{"formula": "wurtzite ZnO with Ti on 2.08% of the cation sites and compensating vacancies on 2.08% of the cation sites", "case": "stress-free, one quasi-random Zn46TiO48 cell, single domain", "xc": "r2SCAN+rVV10", "remark": "this method missed its lab check", "piezoelectric constant d33 [pm/V]": 13.5, "piezoelectric constant d31 [pm/V]": -6.8, "piezoelectric constant d15 [pm/V]": -14.8, "piezoelectric constant d33,f of a clamped film (along c) [pm/V]": 6.35}
{"formula": "polar orthorhombic ZrO₂ whose cation sites are 6.25% Gd and 6.25% Sc, with 3.12% of the O sites vacant to compensate", "case": "at zero stress, single quasirandom Zr₂₈Gd₂Sc₂O₆₂ supercell without domain walls, tensor axes: 1 long axis, 3 along P (P = 0 in fluorite)", "xc": "HSE06 hybrid DFT", "remark": "not checked against measurements; a more distorted form of the stress-free polar phase is lower", "piezoelectric constant d33 [pm/V]": -0.9, "piezoelectric constant d31 [pm/V]": -1.6, "piezoelectric constant d32 [pm/V]": -3.1, "piezoelectric constant d15 [pm/V]": -1.4, "piezoelectric constant d24 [pm/V]": 8.7, "piezoelectric constant d33,f of a clamped film (along c) [pm/V]": -2.36}
{"formula": "wurtzite-type Al₀.₆₇Sc₀.₃₃N with zinc substituted on 4.17% and silicon on 4.17% of the cation sites", "case": "cell and ions relaxed to zero stress, one Al₂₈Sc₁₆Si₂Zn₂N₄₈ SQS cell, single ferroelectric domain", "xc": "HSE06 hybrid DFT", "remark": "the same calculation in r2SCAN+rVV10 missed its lab check", "piezoelectric constant d33 [pm/V]": 21.9, "piezoelectric constant d31 [pm/V]": -7.9, "piezoelectric constant d15 [pm/V]": -2.5, "piezoelectric constant d33,f of a clamped film (along c) [pm/V]": 11.83}
{"formula": "wurtzite Al₀.₇₅Sc₀.₂₅N with 12.5% Y on the cation sublattice", "case": "cell and ions relaxed to zero stress, one Al₃₀Sc₁₂Y₆N₄₈ SQS cell, single ferroelectric domain", "xc": "r2SCAN+rVV10", "remark": "this method missed its lab check", "piezoelectric constant d33 [pm/V]": 23.8, "piezoelectric constant d31 [pm/V]": -9.0, "piezoelectric constant d15 [pm/V]": -3.0, "piezoelectric constant d33,f of a clamped film (along c) [pm/V]": 12.56}
{"formula": "wz-Al₀.₇₅Sc₀.₂₅N with Zr and compensating vacancies on 18.8% and 6.25% of the cation lattice sites, respectively", "case": "cell and ions relaxed to zero stress, one Al₂₄Sc₁₂Zr₉N₄₈ SQS cell, single ferroelectric domain", "xc": "r2SCAN+rVV10", "remark": "this method missed its lab check", "piezoelectric constant d33 [pm/V]": 43.9, "piezoelectric constant d31 [pm/V]": -15.2, "piezoelectric constant d15 [pm/V]": -0.7, "piezoelectric constant d33,f of a clamped film (along c) [pm/V]": 20.72}
{"formula": "wurtzite GaN with Sc on 41.7% of the cation sites, with the dopants filling adjacent basal planes in turn", "case": "stress-free, Ga28Sc20N48 cell, single domain", "xc": "HSE06 hybrid DFT", "remark": "the same calculation in r2SCAN+rVV10 missed its lab check", "piezoelectric constant d33 [pm/V]": 6.4, "piezoelectric constant d31 [pm/V]": -2.7, "piezoelectric constant d15 [pm/V]": -4.7, "piezoelectric constant d33,f of a clamped film (along c) [pm/V]": 4.03}
{"formula": "wurtzite ZnO with Be on 50% of the cation sites", "case": "stress-free, one quasi-random Zn24Be24O48 cell, single domain", "xc": "DFT (PBEsol)", "remark": "the same calculation in r2SCAN+rVV10 missed its lab check; functionals disagree widely", "piezoelectric constant d33 [pm/V]": 4.6, "piezoelectric constant d33,f of a clamped film (along c) [pm/V]": 2.55}
{"formula": "wurtzite GaN with Zn on 8.33% of the cation sites and O on 8.33% of the anion sites", "case": "stress-free, one quasi-random Ga44Zn4N44O4 cell, single domain", "xc": "HSE06 hybrid DFT", "remark": "the same calculation in r2SCAN+rVV10 missed its lab check", "piezoelectric constant d33 [pm/V]": 2.8, "piezoelectric constant d31 [pm/V]": -1.4, "piezoelectric constant d15 [pm/V]": -3.1, "piezoelectric constant d33,f of a clamped film (along c) [pm/V]": 2.08}
{"formula": "wurtzite-type GaN with magnesium substituted on 25% and tantalum on 12.5% of the cation sites", "case": "cell and ions relaxed to zero stress, one Ga₃₀Mg₁₂Ta₆N₄₈ SQS cell, single ferroelectric domain", "xc": "HSE06 hybrid DFT", "remark": "the same calculation in r2SCAN+rVV10 missed its lab check", "piezoelectric constant d33 [pm/V]": 6.4, "piezoelectric constant d31 [pm/V]": -2.5, "piezoelectric constant d15 [pm/V]": -2.9, "piezoelectric constant d33,f of a clamped film (along c) [pm/V]": 4.52}
{"formula": "vacancy-compensated Tm-doped Pca2₁ HfO₂, Tm on 12.5% of cation sites and vacancies on 3.12% of O sites", "case": "at zero stress, single quasirandom Hf₂₈Tm₄O₆₂ supercell without domain walls, tensor axes: 1 long axis, 3 along P (P = 0 in fluorite)", "xc": "DFT (PBEsol)", "remark": "not checked against measurements", "piezoelectric constant d33 [pm/V]": -1.0, "piezoelectric constant d31 [pm/V]": 3.1, "piezoelectric constant d32 [pm/V]": -3.5, "piezoelectric constant d15 [pm/V]": 5.4, "piezoelectric constant d24 [pm/V]": 9.5, "piezoelectric constant d33,f of a clamped film (along c) [pm/V]": -1.28}
{"formula": "wurtzite-type Al₀.₆₇Sc₀.₃₃N with zinc substituted on 8.33% and silicon on 8.33% of the cation sites", "case": "cell and ions relaxed to zero stress, one Al₂₄Sc₁₆Si₄Zn₄N₄₈ SQS cell, single ferroelectric domain", "xc": "HSE06 hybrid DFT", "remark": "the same calculation in r2SCAN+rVV10 missed its lab check", "piezoelectric constant d33 [pm/V]": 21.9, "piezoelectric constant d31 [pm/V]": -7.9, "piezoelectric constant d15 [pm/V]": -2.7, "piezoelectric constant d33,f of a clamped film (along c) [pm/V]": 11.97}
{"formula": "wurtzite-type AlN with calcium substituted on 8.33% and hafnium on 8.33% of the cation sites", "case": "cell and ions relaxed to zero stress, one Al₄₀Ca₄Hf₄N₄₈ SQS cell, single ferroelectric domain", "xc": "DFT-LDA", "remark": "the same calculation in r2SCAN+rVV10 missed its lab check", "piezoelectric constant d33 [pm/V]": 10.8, "piezoelectric constant d31 [pm/V]": -4.4, "piezoelectric constant d15 [pm/V]": -3.9, "piezoelectric constant d33,f of a clamped film (along c) [pm/V]": 6.91}
{"formula": "HfO₂ (polar orthorhombic, No. 29) doped with Lu and Nb on 3.12% and 3.12% of the cation sites respectively", "case": "at zero stress, single quasirandom Hf₃₀LuNbO₆₄ supercell without domain walls, tensor axes: 1 long axis, 3 along P (P = 0 in fluorite)", "xc": "r2SCAN+rVV10", "remark": "not checked against measurements", "piezoelectric constant d33 [pm/V]": -2.0, "piezoelectric constant d31 [pm/V]": -2.8, "piezoelectric constant d32 [pm/V]": -1.9, "piezoelectric constant d15 [pm/V]": -2.5, "piezoelectric constant d24 [pm/V]": 6.8, "piezoelectric constant d33,f of a clamped film (along c) [pm/V]": -3.48}
{"formula": "polar orthorhombic (Pca2_1) ZrO₂, Y on 6.25% of cation sites, compensating O vacancies on 1.56% of O sites, uncompensated O vacancies on 3.12% of O sites", "case": "at zero stress, single quasirandom Zr₃₀Y₂O₆₁ supercell without domain walls, tensor axes: 1 long axis, 3 along P (P = 0 in fluorite)", "xc": "HSE06 hybrid DFT", "remark": "not checked against measurements", "piezoelectric constant d33 [pm/V]": -2.3, "piezoelectric constant d31 [pm/V]": -2.3, "piezoelectric constant d32 [pm/V]": -2.3, "piezoelectric constant d15 [pm/V]": -2.4, "piezoelectric constant d24 [pm/V]": 7.8, "piezoelectric constant d33,f of a clamped film (along c) [pm/V]": -3.76}
{"formula": "wurtzite AlN with La on 16.7% of the cation sites, with the dopants filling whole columns along c", "case": "stress-free, Al40La8N48 cell, single domain", "xc": "HSE06 hybrid DFT", "remark": "the same calculation in r2SCAN+rVV10 missed its lab check", "piezoelectric constant d33 [pm/V]": 3.6, "piezoelectric constant d31 [pm/V]": -2.0, "piezoelectric constant d15 [pm/V]": -6.3, "piezoelectric constant d33,f of a clamped film (along c) [pm/V]": 2.55}
{"formula": "wurtzite AlN doped with Y (25% of all cation sites), with the dopants restricted to alternating c-planes", "case": "fully relaxed Al₃₆Y₁₂N₄₈ supercell, single-domain", "xc": "r2SCAN+rVV10", "remark": "this method missed its lab check", "piezoelectric constant d33 [pm/V]": 8.3, "piezoelectric constant d31 [pm/V]": -3.7, "piezoelectric constant d15 [pm/V]": -7.9, "piezoelectric constant d33,f of a clamped film (along c) [pm/V]": 5.19}
{"formula": "wurtzite Al0.67Sc0.33N with compensating vacancies on 2.08% of the cation sites and compensating vacancies on 2.08% of the N sites", "case": "stress-free, one quasi-random Al31Sc16N47 cell, single domain", "xc": "r2SCAN meta-GGA", "piezoelectric constant d33 [pm/V]": 24.5, "piezoelectric constant d31 [pm/V]": -8.4, "piezoelectric constant d15 [pm/V]": -2.1, "piezoelectric constant d33,f of a clamped film (along c) [pm/V]": 13.49}
{"formula": "wurtzite-type Al₀.₆₇Sc₀.₃₃N with zinc substituted on 8.33% and hafnium on 8.33% of the cation sites", "case": "cell and ions relaxed to zero stress, one Al₂₄Sc₁₆Hf₄Zn₄N₄₈ SQS cell, single ferroelectric domain", "xc": "r2SCAN+rVV10", "remark": "this method missed its lab check; uncertain, as one strain is very soft; functionals disagree widely", "piezoelectric constant d33 [pm/V]": 47.0}
{"formula": "tellurium-doped ZrO₂ in the polar Pca2_1 phase, Te on 3.12% of cation sites", "case": "at zero stress, single quasirandom Zr₃₁TeO₆₄ supercell without domain walls, tensor axes: 1 long axis, 3 along P (P = 0 in fluorite)", "xc": "DFT-LDA", "remark": "not checked against measurements", "piezoelectric constant d33 [pm/V]": -3.0, "piezoelectric constant d31 [pm/V]": -1.0, "piezoelectric constant d32 [pm/V]": -2.7, "piezoelectric constant d15 [pm/V]": -2.2, "piezoelectric constant d24 [pm/V]": 8.5, "piezoelectric constant d33,f of a clamped film (along c) [pm/V]": -4.33}
{"formula": "wurtzite AlN with Sc on 29.2% of the cation sites", "case": "stress-free, one quasi-random Al34Sc14N48 cell, single domain", "xc": "HSE06 hybrid DFT", "piezoelectric constant d33 [pm/V]": 17.2, "piezoelectric constant d31 [pm/V]": -6.3, "piezoelectric constant d15 [pm/V]": -2.4, "piezoelectric constant d33,f of a clamped film (along c) [pm/V]": 10.04}
{"formula": "wurtzite Al0.67Sc0.33N with C on 2.08% of the anion sites and O on 2.08% of the anion sites", "case": "stress-free, one quasi-random Al32Sc16CN46O cell, single domain", "xc": "DFT-LDA", "remark": "the same calculation in r2SCAN+rVV10 missed its lab check", "piezoelectric constant d33 [pm/V]": 31.8, "piezoelectric constant d31 [pm/V]": -11.2, "piezoelectric constant d15 [pm/V]": -2.5, "piezoelectric constant d33,f of a clamped film (along c) [pm/V]": 15.27}
{"formula": "wurtzite GaN with 4.17% In on the cation sublattice", "case": "cell and ions relaxed to zero stress, one Ga₄₆In₂N₄₈ SQS cell, single ferroelectric domain", "xc": "DFT-LDA", "remark": "the same calculation in r2SCAN+rVV10 missed its lab check", "piezoelectric constant d33 [pm/V]": 2.9, "piezoelectric constant d31 [pm/V]": -1.5, "piezoelectric constant d15 [pm/V]": -3.5, "piezoelectric constant d33,f of a clamped film (along c) [pm/V]": 2.09}
{"formula": "polar Pca2₁ ZrO₂ with cation-site Ga and anion-site F fractions of 3.12% and 1.56% respectively", "case": "at zero stress, single quasirandom Zr₃₁GaO₆₃F supercell without domain walls, tensor axes: 1 long axis, 3 along P (P = 0 in fluorite)", "xc": "r2SCAN meta-GGA", "remark": "not checked against measurements", "piezoelectric constant d33 [pm/V]": -1.8, "piezoelectric constant d31 [pm/V]": -4.9, "piezoelectric constant d32 [pm/V]": -2.9, "piezoelectric constant d15 [pm/V]": -5.0, "piezoelectric constant d24 [pm/V]": 9.5, "piezoelectric constant d33,f of a clamped film (along c) [pm/V]": -4.00}
{"formula": "wurtzite AlN with Gd on 4.17% of the cation sites", "case": "stress-free, one quasi-random Al46Gd2N48 cell, single domain", "xc": "r2SCAN+rVV10", "remark": "this method missed its lab check", "piezoelectric constant d33 [pm/V]": 5.8, "piezoelectric constant d31 [pm/V]": -2.4, "piezoelectric constant d15 [pm/V]": -3.1, "piezoelectric constant d33,f of a clamped film (along c) [pm/V]": 4.30}
{"formula": "vacancy-compensated Al-doped Pca2₁ ZrO₂, Al on 6.25% of cation sites and vacancies on 1.56% of O sites", "case": "at zero stress, single quasirandom Zr₃₀Al₂O₆₃ supercell without domain walls, tensor axes: 1 long axis, 3 along P (P = 0 in fluorite)", "xc": "DFT (PBEsol)", "remark": "not checked against measurements; functionals disagree widely", "piezoelectric constant d33 [pm/V]": -2.8, "piezoelectric constant d33,f of a clamped film (along c) [pm/V]": -5.15}
{"formula": "Pca2₁ ZrO₂ with Si on 6.25% of cation sites, the dopants filling neighbouring cation planes one after another along b", "case": "zero external stress, Zr₃₀Si₂O₆₄ periodic cell, one domain, index 1 for the long axis and 3 for the polar axis, pointing along P relative to fluorite", "xc": "DFT-LDA", "remark": "not checked against measurements", "piezoelectric constant d33 [pm/V]": -5.8, "piezoelectric constant d31 [pm/V]": -1.1, "piezoelectric constant d32 [pm/V]": -2.9, "piezoelectric constant d15 [pm/V]": -2.4, "piezoelectric constant d24 [pm/V]": 12.2, "piezoelectric constant d33,f of a clamped film (along c) [pm/V]": -7.07}
{"formula": "wurtzite polymorph of ZnO with S substituting for 4.17 of every 100 anions", "case": "fully relaxed Zn₄₈O₄₆S₂ supercell, single-domain", "xc": "r2SCAN+rVV10", "remark": "this method missed its lab check", "piezoelectric constant d33 [pm/V]": 12.2, "piezoelectric constant d31 [pm/V]": -6.1, "piezoelectric constant d15 [pm/V]": -14.1, "piezoelectric constant d33,f of a clamped film (along c) [pm/V]": 5.90}
{"formula": "wurtzite-type AlN with magnesium substituted on 4.17% and titanium on 4.17% of the cation sites", "case": "cell and ions relaxed to zero stress, one Al₄₄Mg₂Ti₂N₄₈ SQS cell, single ferroelectric domain", "xc": "r2SCAN+rVV10", "remark": "this method missed its lab check", "piezoelectric constant d33 [pm/V]": 6.1, "piezoelectric constant d31 [pm/V]": -2.4, "piezoelectric constant d15 [pm/V]": -2.5, "piezoelectric constant d33,f of a clamped film (along c) [pm/V]": 4.58}
{"formula": "polar orthorhombic (Pca21) ZrO₂ with Y on 6.25% of the cation sites and compensating vacancies on 1.56% of the O sites, with the dopants filling adjacent cation planes in turn, normal to the polar phase's b axis", "case": "zero external stress, Zr₃₀Y₂O₆₃ periodic cell, one domain, index 1 for the long axis and 3 for the polar axis, pointing along P relative to fluorite", "xc": "r2SCAN+rVV10", "remark": "not checked against measurements", "piezoelectric constant d33 [pm/V]": -3.1, "piezoelectric constant d31 [pm/V]": -1.7, "piezoelectric constant d32 [pm/V]": -3.7, "piezoelectric constant d15 [pm/V]": -2.7, "piezoelectric constant d24 [pm/V]": 8.6, "piezoelectric constant d33,f of a clamped film (along c) [pm/V]": -4.77}
{"formula": "wurtzite Al₀.₆₇Sc₀.₃₃N co-doped with Si on 4.17% of cation sites and C on 4.17% of anion sites", "case": "cell and ions relaxed to zero stress, one Al₃₀Sc₁₆Si₂C₂N₄₆ SQS cell, single ferroelectric domain", "xc": "r2SCAN+rVV10", "remark": "this method missed its lab check", "piezoelectric constant d33 [pm/V]": 19.9, "piezoelectric constant d31 [pm/V]": -7.1, "piezoelectric constant d15 [pm/V]": -2.3, "piezoelectric constant d33,f of a clamped film (along c) [pm/V]": 11.37}
{"formula": "vacancy-compensated Yb-doped Pca2₁ ZrO₂, Yb on 18.8% of cation sites and vacancies on 4.69% of O sites", "case": "at zero stress, single quasirandom Zr₂₆Yb₆O₆₁ supercell without domain walls, tensor axes: 1 long axis, 3 along P (P = 0 in fluorite)", "xc": "r2SCAN+rVV10", "remark": "not checked against measurements; the polar phase is strongly distorted; functionals disagree widely", "piezoelectric constant d33 [pm/V]": 0.1, "piezoelectric constant d33,f of a clamped film (along c) [pm/V]": -0.23}
{"formula": "polar orthorhombic (Pca21) Hf0.5Zr0.5O2 with Si on 3.12% of the cation sites and uncompensated vacancies on 1.56% of the O sites", "case": "stress-free, one quasi-random Zr16Hf15SiO63 cell, single domain, axis 1 the long one and 3 along the polarization as counted from fluorite", "xc": "HSE06 hybrid DFT", "remark": "not checked against measurements", "piezoelectric constant d33 [pm/V]": -1.1, "piezoelectric constant d31 [pm/V]": -4.4, "piezoelectric constant d32 [pm/V]": -2.4, "piezoelectric constant d15 [pm/V]": -3.7, "piezoelectric constant d24 [pm/V]": 6.7, "piezoelectric constant d33,f of a clamped film (along c) [pm/V]": -2.92}